the product complex of the gas-phase ligand exchange HfCl4 + Zn(C2H5)2 → Hf(C2H5)Cl3 + Zn(C2H5)Cl, singlet; PW6B95-D3(BJ)//ωB97X-D3(BJ) (remark: not checked against measurements); enthalpy change from the free reactants at 298 K -49.6 kJ/mol
gas-phase reaction cyclo[CH(CH3)CH2CH2CH2CH2] → cyclo[C(CH3)CH2CH2CH2CH] + H2; CCSD(T)//PBE0-D3(BJ) (remark: not checked against measurements); ΔH_r(T = 298 K) 104.3 kJ/mol
amorphous In-Ga oxide (In:Ga = 3:1), In atom (neighbours O at 2.01, 2.07, 2.09 and 2.10 Å; nearest metal Ga at 3.23 Å; 4.42 Å from the defect) at an O vacancy (charge +1; the missing O was bonded to 3 In and 1 Ga; nearest metals Ga at 1.7 Å, In at 1.9 Å, In at 2.4 Å, In at 3.2 Å and Ga at 3.4 Å); r2SCAN (remark: not checked against measurements; a learned potential made the glass; it may ionize in a larger cell; this method's Ga and In couplings were 30 to 70% too small in two measured radicals; the isotropic part lacks core polarization; this form is never the stable one in HSE06); isotropic part of the ¹¹⁵In hyperfine tensor 186 MHz; smallest-magnitude principal value of the ¹¹⁵In hyperfine tensor 181 MHz; ¹¹⁵In HFCC (intermediate-magnitude principal component) 182 MHz; principal value of A(¹¹⁵In) with the largest magnitude 196 MHz
amorphous SiO2 with 4.1×10¹⁴ OH/cm², reaction O-[C8H11O2Si]* + HfCp(NMe2)3 → O-Hf(C5H5)(NMe2)2* + [C8H11O2Si]NMe2 (HfCp(NMe2)3 = (cyclopentadienyl)tris(dimethylamido)hafnium) at a full inhibitor layer of trimethoxy(phenyl)silane (bound by SiPh(OMe)3 + H* → SiC8H11O2* + CH4O; 2.1 per nm²), lateral cell area 1.45 nm², under 10 Pa of gas; transition-state theory on ωB97M-V//r²SCAN+rVV10 (remark: not checked against measurements; one patch of a glass that a learned potential made; the slab has a lower form; with estimated vibrations); log₁₀ of the net reaction rate per surface site (s⁻¹) at 150 °C, side reactions ignored -25.1; log₁₀ of the net reaction rate per surface site (s⁻¹) at 250 °C, side reactions ignored -21.6; log₁₀ of the net reaction rate per surface site (s⁻¹) at 350 °C, side reactions ignored -19.2
Ti2AlN (space group P63/mmc, #194), hydrogen interstitial (H_{i}), another low-energy site, H with 3 Al and 2 Ti neighbors, 1.72 Å from the nearest ideal Al lattice position; r2SCAN (remark: rough, from a coarse k-mesh); trace of the relaxation volume tensor 0.2 Å³
reaction Co(tmeda)Cl2* → CoCl2* + tmeda* on Co(0001), tmeda: tetramethylethylenediamine; optB88-vdW//rev-vdW-DF2 (remark: the same calculation in rev-vdW-DF2 missed its lab check; a bond is so stretched that an adsorbate may be little more than its pieces; a lower path, on which other bonds change too, may exist; the barrier may be far too high, as the path may not begin at the reactant's lowest pose; it probably has a faster way to split; only an estimate, as no saddle converged); activation barrier relative to the adsorbed reactant 1.89 eV
HfSi (space group Pnma, #62), (010) face, axes: 6.9 × 3.8 × 5.2 Å; r²SCAN+rVV10//rev-vdW-DF2 (remark: not checked against measurements); vacuum work function 3.7 eV
adsorbed SiBr on W(110); rev-vdW-DF2 (remark: this method missed its lab check); formation energy relative to SiH4(g), HBr(g) and H2(g) -2.64 eV
Al (space group Fm-3m), cleavage through a sheet of Pd on Al sites in the (111) plane, 3.63 Pd per nm² or 1 per 4 primitive cells of the plane, neutral cell, cut between atomic planes 2.30 Å apart; r2SCAN (remark: not checked against measurements); W_sep(with Pd) − W_sep(pure) per Pd atom for rigid cleavage 0.02 eV; critical cleavage stress σ_c for rigid separation 14.0 GPa; relative shift of the maximum traction from the pure-crystal value 3.1 %
C (space group Fd-3m, #227), beryllium substitutional (Be_{C}), charge state -2, free-carrier scattering neglected, defect concentration 1 × 10²⁰ cm⁻³; PBEsol (partly with r²SCAN force constants) + T-matrix and Boltzmann transport (remark: the same calculation in r2SCAN missed its lab check on dopants that give free carriers; from a small supercell, whose images affect the defect strongly); average rate of phonon scattering by defects at 4 THz 0.062 ns⁻¹; average rate of phonon scattering by defects at 6 THz 0.32 ns⁻¹; average rate of phonon scattering by defects at 8 THz 1.1 ns⁻¹; average rate of phonon scattering by defects at 12 THz 7.4 ns⁻¹; average rate of phonon scattering by defects at 16 THz 53 ns⁻¹; average rate of phonon scattering by defects at 24 THz 53 ns⁻¹
amorphous In-Ga oxide (In:Ga = 1:1), In atom (bonded to 6 O; 3.55 Å from the defect) at an O vacancy holding one H (charge +1; as H on metal; the missing O was bonded to 2 In and 1 Ga; nearest metals In at 1.8 Å, In at 2.0 Å, Ga at 2.8 Å, In at 3.6 Å and Ga at 3.7 Å); r2SCAN (remark: such values missed their lab check, which had only other elements; a learned potential made the glass; includes a lasting rearrangement of the glass); ¹¹⁵In C_Q -130 MHz; electric-field-gradient (EFG) asymmetry η 0.41
gas-phase reaction SiCl(CH3)3 + SiH3OH → Si(CH3)3(OSiH3) + HCl, second reactant: a molecular model of a lone silanol, in its smallest model; surface modeled: silica; PBE0-D3(BJ)//ωB97X-D3(BJ) (remark: not checked against measurements); ΔH_r(T = 298 K) -7.2 kJ/mol
amorphous InGaZnO4 (cooled at 270 K/ps), O atom (bonded to 1 Ga and 2 Zn; to 2 Ga and 2 Zn without the defect; 3.16 Å from the defect) at an O vacancy (charge +2; the missing O was bonded to 1 In, 1 Ga and 1 Zn; nearest metals Zn at 2.1 Å, In at 2.5 Å, Ga at 3.0 Å, Ga at 3.1 Å and Ga at 3.5 Å); r2SCAN (remark: not checked against measurements; a learned potential made the glass; without the cell's charged background, about 0.2 eV higher per unit of positive charge; with the core hole its sign may differ); initial-state O 1s core-level binding energy shift relative to the O average in the defect-free film -0.34 eV; initial-state ΔBE(O 1s) vs. the same atom without the defect -0.27 eV
monoclinic HfO2 (space group P21/c), interstitial Ru, charge +3, spin 1/2, about Ci symmetry, nucleus: O with 1 Ru at 2.01 Å and 3 Hf at 2.13 to 2.22 Å, 2.01 Å from the atom with the most spin, mean of 2 alike; HSE06; ¹⁷O isotropic hyperfine coupling constant -3.08 MHz; anisotropic ¹⁷O hyperfine coupling constant b (A∥ = a + 2b) -6.78 MHz; ¹⁷O NQCC -4.10 MHz; EFG asymmetry (V_xx − V_yy)/V_zz 0.39; atomic spin population (Voronoi partitioning) 0.034 electrons; N_p↑ − N_p↓ in the atom's PAW sphere 0.023 electrons
the aqueous cleavage of the In-N bond of In(OH)F(H2O)-NHIn(OH)2(H2O) (a cluster model of InN) by water, 3 further explicit waters, in pure water, hydrolysis; r²SCAN-D4/SMD//B3LYP-D4 (remark: this method missed its lab check; includes the metal's uptake of water; the metal may hold too few waters; forms with a further bridge, which can be much lower, were left out); free energy of the pre-reaction complex with respect to the isolated reactants at 25 °C -46.6 kJ/mol; Gibbs energy of the activated complex for indium–nitrogen bond rupture minus that of the isolated reactants at 25 °C 20.7 kJ/mol; Gibbs free energy of the product complex relative to the separated reactants at 25 °C -67.8 kJ/mol
amorphous indium zinc oxide with an atomic In:Zn ratio of 2:1, O atom (bonded to 2 In and 1 Zn; 2.90 Å from the defect) at an O vacancy (charge 0; the missing O was bonded to 3 In and 1 Zn; nearest metals In at 1.7 Å, Zn at 1.8 Å, In at 2.2 Å, In at 3.0 Å and In at 3.3 Å); HSE06 on r²SCAN geometries (remark: such values missed their lab check; a learned potential made the glass; it may ionize in a larger cell); C_Q(¹⁷O) 5.35 MHz